zinc-blende GaAs in F-43m, Pd on Ga's site, charge 0, spin 3/2, about Td symmetry, nucleus: As with 4 Ga at 2.45 to 2.46 Å, 10.12 Å from the atom with the most spin, mean of 12 alike; PBEsol on HSE06 geometries (remark: the ground state is unsure); quadrupole coupling eQVzz/h of ⁷⁵As: 1.20 MHz; net spin on the atom (in its Voronoi cell): 0.011 electrons